DFT results

When a C atom (in a molecule with no bond to the surface; bonded to 4 C) of intact adsorbed dicobalt hexacarbonyl tert-butylacetylene on a-SiO$_{2}$ (4.1 OH/nm²) (coverage 0.69 per nm²) is calculated with HSE06 ΔSCF on r2SCAN+rVV10 geometries (remark: its lab check passed, but had no case like this; one small patch, and a learned potential made the glass; the surface is metastable, as it has a lower form), the BE(C 1s) relative to E$_{vac}$ of the surface prior to adsorption (single-line experimental calibration) is 290.32 eV.

We ran RPBE ΔSCF on r2SCAN+rVV10 geometries on a C atom (bonded to H and 2 C, and to Ir of the surface; one of 5 alike) of intact adsorbed aniline on clean Ir(111) (coverage 0.98 per nm²) (remark: its lab check passed, but had no case like this) and found that its C 1s binding energy (referenced to the Fermi level, calibrated to one measured line) is 284.41 eV.